isolated Ge atom adsorbed on the basal plane of single-layer 1T-PtSe2
functional: HSE06//r2SCAN+rVV10
remark: the same calculation in r2SCAN+rVV10 missed its lab check on barriers
hopping diffusion barrier in the easiest direction: 0.875 eV

a single Cr adatom on monolayer WS2
functional: GGA-PBEsol
remark: the same calculation in r2SCAN+rVV10 missed its lab check on barriers; a closer site of lower spin may have been missed
hopping diffusion barrier in the easiest direction: 0.286 eV

a single Al adatom on bare GaAs(110)
functional: GGA-PBEsol
remark: the same calculation in r2SCAN+rVV10 missed its lab check on barriers
hopping diffusion barrier in the easiest direction: 0.370 eV
hopping diffusion barrier in the second easiest direction: 0.756 eV

a single F adatom on Rh(111)
functional: RPBE
remark: the same calculation in r2SCAN+rVV10 missed its lab check on barriers
hopping diffusion barrier in the easiest direction: 0.065 eV

isolated Ti atom on the clean (101) surface of anatase-phase TiO2
functional: HSE06//r2SCAN+rVV10
remark: the same calculation in r2SCAN+rVV10 missed its lab check on barriers; the adatom is metastable, as it's lower once it enters or rearranges the surface; it may sink or react before it hops; the program warned about an electronic state
hopping diffusion barrier in the easiest direction: 1.805 eV

a single Y adatom on monolayer WSe2
functional: HSE06//r2SCAN+rVV10
remark: the same calculation in r2SCAN+rVV10 missed its lab check on barriers
hopping diffusion barrier in the easiest direction: 0.534 eV

a single Hf adatom on Mo(100)
functional: r2SCAN+rVV10
remark: this method missed its lab check on barriers; probably depends on the cell's size; the slab's magnetism may be an artefact
hopping diffusion barrier in the easiest direction: 0.876 eV
barrier for exchange with a surface atom: 1.490 eV

single Co adatom on Ta(110) with Ru in a quarter of its top layer
functional: RPBE
remark: not checked against measurements; the added element's arrangement is assumed
hopping diffusion barrier in the easiest direction: 0.616 eV

a single Pt adatom on θ-TaN(0001), with a full layer of NH in the places of the next N
functional: r2SCAN+rVV10
remark: this method missed its lab check on barriers; the program warned about an electronic state; the slab's magnetism may be an artefact; an idealized termination
hopping diffusion barrier in the easiest direction: 0.235 eV

isolated Cr adatom on the bare InAs(110) surface
functional: GGA-PBEsol
remark: the same calculation in r2SCAN+rVV10 missed its lab check on barriers; the adatom is metastable, as it's lower once it enters or rearranges the surface; it may sink or react before it hops; it lies within the top layers, so is no ordinary adatom
hopping diffusion barrier in the easiest direction: 0.473 eV

Ir/Nb(110) (single adatom)
functional: r2SCAN+rVV10
remark: this method missed its lab check on barriers
hopping diffusion barrier in the easiest direction: 0.601 eV

isolated Ga adatom on the 4H SiC(0001) surface in which each top Si atom carries a single H
functional: rev-vdW-DF2
remark: the same calculation in r2SCAN+rVV10 missed its lab check on barriers
hopping diffusion barrier in the easiest direction: 0.030 eV

isolated Mn adatom on the bare MgO(100) surface
functional: HSE06//r2SCAN+rVV10
remark: the same calculation in r2SCAN+rVV10 missed its lab check on barriers
hopping diffusion barrier in the easiest direction: 0.590 eV

V/Zn(0001) (single adatom)
functional: RPBE
remark: the same calculation in r2SCAN+rVV10 missed its lab check on barriers
hopping diffusion barrier in the easiest direction: 0.378 eV

Hf/Pd(100) (single adatom)
functional: r2SCAN+rVV10
remark: this method missed its lab check on barriers; the slab's magnetism may be an artefact
hopping diffusion barrier in the easiest direction: 1.430 eV
barrier for exchange with a surface atom: 0.518 eV

Na/Al(100) (single adatom)
functional: GGA-PBEsol
remark: the same calculation in r2SCAN+rVV10 missed its lab check on barriers
hopping diffusion barrier in the easiest direction: 0.135 eV

Pb/Pt(111) (single adatom)
functional: GGA-PBEsol
remark: the same calculation in r2SCAN+rVV10 missed its lab check on barriers
hopping diffusion barrier in the easiest direction: 0.133 eV

single W adatom on bare CoSi2(111), ending in a Si-Co-Si trilayer
functional: RPBE
remark: the same calculation in r2SCAN+rVV10 missed its lab check on barriers
hopping diffusion barrier in the easiest direction: 2.757 eV

Pd/Ir(100) (single adatom)
functional: GGA-PBEsol
remark: the same calculation in r2SCAN+rVV10 missed its lab check on barriers
hopping diffusion barrier in the easiest direction: 0.904 eV
barrier for exchange with a surface atom: 1.575 eV

isolated Ag adatom on Cl-passivated Si(111) with one Cl per top-layer Si atom
functional: r2SCAN+rVV10
remark: this method missed its lab check on barriers; may depend on the cell and k-mesh
hopping diffusion barrier in the easiest direction: 0.136 eV

single Bi adatom on the diamond(111)–H surface at full termination, one H per top C site
functional: GGA-PBEsol
remark: the same calculation in r2SCAN+rVV10 missed its lab check on barriers; a barrier under about 0.01 eV isn't resolved
hopping diffusion barrier in the easiest direction: 0.001 eV

a single Nb adatom on monolayer 1T-SnS2
functional: GGA-PBEsol
remark: the same calculation in r2SCAN+rVV10 missed its lab check on barriers
hopping diffusion barrier in the easiest direction: 1.045 eV

a single Al adatom on monolayer h-BN under 1.5% of biaxial tension
functional: GGA-PBEsol
remark: the same calculation in r2SCAN+rVV10 missed its lab check on barriers
hopping diffusion barrier in the easiest direction: 0.068 eV

Ni/Os(0001) (single adatom)
functional: RPBE
remark: the same calculation in r2SCAN+rVV10 missed its lab check on barriers
hopping diffusion barrier in the easiest direction: 0.308 eV